## ordered ZnS₀.₅Se₀.₅ [P3m1], neutral Oᵢ, calculated in a cell of 36 atoms
PBE0 results
calculated widest gap near the Fermi level: 3.466 eV
calculated gap between filled and empty levels: 3.466 eV